Computed values

| compound | space group | system | theory | γ<sub>surf</sub> [J m⁻²] |
|---|---|---|---|---|
| Mg2MnFe3 | P63/mmc | (11-20) surface | r2SCAN meta-GGA | 1.6 |